First-principles data

According to PBEsol, an isolated W adatom on 2 ML of pseudomorphic Ir on Ru(0001) (remark: not checked against measurements; the added element's arrangement is assumed) has an adatom migration barrier for hopping in the most favourable direction of 0.701 eV.
At the transition-state theory on HSE06-D3(BJ)//r2SCAN+rVV10 level, the etch step NF3(g) → 2 F (each on 1 Sn) + NF (on 1 O) (NF3 breaking its N-F bond) on bare rutile SnO2(110) (1.29 nm² cell) (remark: not checked against measurements; sensitive to the slab's thickness) shows a log₁₀ of the barrier-crossing rate (s⁻¹ per free site) from the gas phase at 25 °C and 1 Torr of 0.2, a log₁₀ of the barrier-crossing rate (s⁻¹ per free site) from the gas phase at 250 °C and 1 Torr of 0.9, a log₁₀ of the barrier-crossing rate (s⁻¹ per free site) from the gas phase at 600 °C and 1 Torr of 1.4, a log10 of the rate constant in s⁻¹ for reaction from the adsorbed state at 25 °C of 7.1, a log10 of the rate constant in s⁻¹ for reaction from the adsorbed state at 250 °C of 9.3 and a log10 of the rate constant in s⁻¹ for reaction from the adsorbed state at 600 °C of 10.4.
At the TASK on r2SCAN geometries level, InSb (space group F-43m) doped with 4.5×10²⁰ cm⁻³ Se occupying 3.12% of the Sb sublattice (without spin-orbit coupling, r2SCAN+rVV10 cell size and shape kept as before doping, periodically spaced neutral dopants) (remark: not checked against measurements) shows a no. of mobile electrons per dopant atom of 1.
At the PBEsol ΔSCF on r2SCAN+rVV10 geometries level, a surface Ti atom (bonded to H and 5 N; 0.1 Å below the adsorbate-free surface's top heavy atom) beside reacted SiH3Cl (split into SiH3 (on N and Ti) and Cl (on Ti)) on clean TiN(100) surface (coverage 0.86 × 10¹⁴ cm⁻²) (remark: its lab check passed, but had no case like this; its calibration, in a metal, may not carry over; other products may be lower) shows a Ti 2p3/2 BE (vs. E_F, one-point calibration to experiment) of 454.69 eV.
At the PBEsol on rescaled r2SCAN geometries level, phosphorus trapped by the silicon vacancy in vanadium disilicide (VSi2) (space group P6222) (remark: not checked against measurements) shows a common logarithm of the vacancy content per matrix atom that puts half of the P in P–vacancy complexes at 100 °C of -89.3, a common logarithm of the vacancy content per matrix atom that puts half of the P in P–vacancy complexes at 400 °C of -49.9 and a common logarithm of the vacancy content per matrix atom that puts half of the P in P–vacancy complexes at 800 °C of -31.6.
At the LAK on r2SCAN geometries level, an O atom (bonded to 1 In and 3 Ga; 3.93 Å from the defect) at interstitial H (charge +1; as a hydroxyl; nearest metals Ga at 2.5 Å, In at 2.6 Å, Ga at 2.6 Å, Ga at 2.7 Å and In at 2.8 Å) in amorphous In-Ga oxide (In:Ga = 1:1) (remark: such values missed their lab check; a learned potential made the glass; includes a lasting rearrangement of the glass) shows a ¹⁷O quadrupolar coupling constant C_Q of 2.79 MHz.
At the rev-vdW-DF2 level, an isolated S adatom on the clean, W-terminated WC(0001) surface (remark: not checked against measurements) shows an E_b of the adatom relative to the free atom (negative = bound) of -6.730 eV.
According to r2SCAN, an In atom (bonded to 6 O and 1 H; to 6 O without the defect; 1.91 Å from the defect) at interstitial H (charge -1; as H on metal; nearest metals Zn at 1.6 Å, In at 1.9 Å, Zn at 2.1 Å, Zn at 2.6 Å and Zn at 3.2 Å) in amorphous oxide of In and Zn in the atomic ratio 1:2 (remark: not checked against measurements; a learned potential made the glass; usually not the lowest form at this charge; without the cell's charged background, about 0.2 eV higher per unit of positive charge; with the core hole its sign may differ) has an initial-state ΔBE(In 1s) vs. the In mean in the defect-free film of 0.25 eV and an initial-state chemical shift of the In 1s XPS binding energy from the same atom's defect-free value of 0.60 eV.
At the r2SCAN level, interstitial N in Ta2C (space group P-3m1) (most stable site, N next to 6 Ta and 2 C) shows a nearest N–Ta separation of 2.16 Å, a nearest N–C separation of 2.61 Å and a shortest distance from N to any Ta site of the undistorted host lattice of 2.17 Å.
According to r2SCAN on HSE06 geometries, Re_Ga in β-gallium oxide (space group C2/m) (charge +2, spin 1, on the Ga site with 6 O at a mean 2.00 Å, about C1 symmetry, nucleus: Ga with 6 O at 1.90 to 2.18 Å, 3.14 Å from the atom with the most spin) (remark: the isotropic part lacks core polarization; in a test radical the isotropic part was over 25% off the all-electron value) has an A_iso(⁶⁹Ga) of 77.3 MHz and a ⁶⁹Ga anisotropic hyperfine parameter b (A∥ = a + 2b) of 2.03 MHz.
At the transition-state theory with Eckart tunneling on r2SCAN-D4//ωB97X-D3(BJ) level, the gas-phase ligand exchange Cu(dmap)2 + SiH2I2 → Cu(dmap)I + SiH2IOCH(CH2N(CH3)2)(CH3) (dmap: 1-dimethylamino-2-propoxide) (remark: not checked against measurements; part of the path wasn't followed, so the barrier may be higher; overstated, as the saddle lies below the reactants) shows a log₁₀ of the rate coefficient in cm³ molecule⁻¹ s⁻¹ at 100 °C in the high-pressure limit of -10.1, a log₁₀ of the rate coefficient in cm³ molecule⁻¹ s⁻¹ at 200 °C in the high-pressure limit of -11.3, a log₁₀ of the rate coefficient in cm³ molecule⁻¹ s⁻¹ at 300 °C in the high-pressure limit of -12.2 and a log₁₀ of the rate coefficient in cm³ molecule⁻¹ s⁻¹ at 400 °C in the high-pressure limit of -12.8.
At the binary-encounter-Bethe (BEB) theory on G0W0 levels//ωB97X-D3(BJ) level, gaseous RuClBr (name: bromochlororuthenium) (remark: not checked against measurements) shows a total ionization cross section at an incident electron energy of 12 eV of 0.598 Å², a total ionization cross section at an incident electron energy of 15 eV of 2.81 Å², a total ionization cross section at an incident electron energy of 20 eV of 6.12 Å², a total ionization cross section at an incident electron energy of 30 eV of 10.1 Å², a total ionization cross section at an incident electron energy of 50 eV of 12.9 Å² and a total ionization cross section at an incident electron energy of 70 eV of 13.3 Å².